Computed values

RPBE ΔSCF on r²SCAN+rVV10 geometries gives a surface Pd atom (bonded to 9 Pd, and to N of the adsorbate; 0.2 Å above the adsorbate-free surface's top heavy atom) beside reacted NF3 (split into F2N (on Pd) and F (on Pd)) on clean (111) surface of palladium (surface coverage 0.95 nm⁻²) (remark: its lab check passed, but had no case like this; other products may be lower) a core-level Pd 3d5/2 binding energy (from the Fermi level, calibrated to one measured line) of 336.10 eV and a core-level Pd 3d5/2 binding-energy shift (relative to the substrate's own line) of 1.01 eV.